Compound	Space group	Case	Method	Remark	Result
tetragonal CuInSn	P4₂/mmc	-	PBEsol	-	D(E) averaged from about 0.2 eV below to about 0.2 eV above EF 0.345 states/eV per atom
Hf₃In₂PdPt₂Zn	-	(010) film, approximately 13 Å in thickness, {10-10}-oriented with respect to the parent hexagonal axes	PBEsol	-	D(E) averaged from about 0.2 eV below to about 0.2 eV above EF 0.696 states/eV per atom
cristobalite-type GeO₂	P4₁2₁2	Fe substituting for Ge (Fe_Ge), 1 in every 8 substituted	HSE06	doubtful: it includes the strain energy of another functional's geometry	substitution energy 2.73 eV
Y4Ni2InSn4	P-1	neutral Sn vacancy (3-fold site), 33-atom cell	r2SCAN	-	mean outward relaxation of the nearest neighbours around the defect -0.471 Å; greatest distance moved by any host atom 0.928 Å
Hf6MnP2	P-62m	-	MACE-MPA-0 (machine-learned potential)	-	bulk modulus K 139 GPa
Ti4IrCo	P4/mmm	-	r2SCAN+rVV10	-	net spin moment 0.09 μ_B/atom
tetragonal CrIr₈	I4/mmm	-	MGGAC	-	D(E) averaged from about 0.4 eV below to about 0.4 eV above EF 0.826 states/eV per atom
Mg4AgCu	I422	(100) surface, 9.7 Å film	HSE06	-	work function φ 3.50 eV
orthorhombic BPt₂	Fddd	(010) surface plane, 8.6 Å slab	PBEsol	doubtful	D(E) averaged from about 0.2 eV below to about 0.2 eV above EF 0.342 states/eV per atom
tetragonal Ba₂LaPd₄Sn₃	P-4m2	-	PBEsol	-	D(E) averaged from about 0.4 eV below to about 0.4 eV above EF 0.621 states/eV per atom
tetragonal La₄SbSi₂	I-42d	Ge substituting for Si (Ge_Si), 1 in every 8 substituted	MACE-MPA-0 (machine-learned potential)	-	substitution energy -0.42 eV
monoclinic In₃Pt₂Y₂	C2/m	(001) surface plane, 13.6 Å slab	HISS+SOC	-	work function φ 4.10 eV
Sc6Zr2O	C2/m	-	LDA	doubtful: it includes the strain energy of another functional's geometry	ΔEf -0.70 eV atom⁻¹
hexagonal InMo₃S₃	P6₃/m	neutral antisite Mo on the In sublattice (Mo_In), 28-site supercell, all Δμ = 0 relative to the elemental phases	PBEsol	-	defect formation enthalpy ΔHf 3.60 eV
rhombohedral Li₂MgN₂Zn	R3m	neutral antisite Zn on the N sublattice (Zn_N) (next to 4 Li, 3 Mg and 1 Zn), 24-atom supercell	r2SCAN	-	mean outward relaxation of the nearest neighbours around the defect 0.167 Å; greatest distance moved by any host atom 0.225 Å
tetragonal CoPdSi	P4/nmm	-	PBEsol+DMFT	-	largest lasting magnetic moment of any d shell in the paramagnetic regime 0.221 Bohr magnetons; highest instantaneous on-site magnetic moment of the d electrons 1.357 Bohr magnetons; QP mass enhancement 1.413
CaAs2	P21/m	(010) surface, 9.4 Å film	SevenNet-0 (machine-learned potential)	-	E_surf 0.43 J m-2
BaSr15	P4/mmm	neutral Sr vacancy (site 5 of 7), 32-atom cell, Sr-rich	PET-OMAD-S (machine-learned potential)	-	defect formation enthalpy ΔHf 0.88 eV
monoclinic La₂O₆RhZn	P2₁/c	(010) surface plane, 5.7 Å slab	HSE06	-	calculated Eg 1.71 eV
In4BiP3	Imma	-	PBEsol	-	mean atomic volume 29.8 Å3/atom
Fr4RbBr5	Immm	(100) surface, 7.7 Å film	HSEsol	doubtful: it includes the strain energy of another functional's geometry	E_surf 0.18 J m-2
monoclinic Rb₂Te₅	C2/m	(110) surface plane, 13.5 Å slab	MACE-MPA-0 (machine-learned potential)	-	E_surf 0.12 J m-2
tetragonal Cu₆Pt	I4/mmm	(001) surface plane, 11.4 Å slab	r2SCAN	-	mean distance to the closest neighbouring atom 2.486 Å; distance between the top and bottom atomic planes of the slab 9.749 Å; minimum distance between any two atoms 2.444 Å
orthorhombic BiCrO₃	Pnma	Sb substituting for Bi (Sb_Bi), 1 in every 8 substituted	r2SCAN	not the ground state; doubtful: the cell isn't fully relaxed	total spin magnetic moment of the cell 24 Bohr magnetons; largest local magnetic moment (spin contribution) 2.562 Bohr magnetons